- rhombohedral HfN2Ti in R-3m, at 8 GPa: DFT (PBEsol) density of states within about 0.2 eV of the Fermi level 0.373 states/eV per atom, mean Fermi velocity 6.899 10⁵ m/s
- orthorhombic SeTeZr in I212121, +1% uniaxial strain along [010]: r2SCAN meta-GGA median energy of the optical transitions 3.833 eV
- ZnCd7SeTe7 in Pmm2: HSE06 hybrid DFT lattice constant a 4.563 Å, lattice constant b 9.162 Å, lattice constant c 12.91 Å, density 5.615 g/cm³, mean distance to the nearest neighbour 2.763 Å
- CaIrO3-type MgO3Si, +1.2% uniaxial strain along [100]: AK13 mean electron effective mass 0.44 m_e